Simulation summary

When a neutral Cs interstitial in Cs2As3 [Fmmm] (30-atom cell, Cs-rich) is calculated with DFT-LDA (remark: doubtful: it includes the strain energy of another functional's geometry), the defect formation enthalpy ΔH_f is 0.21 eV.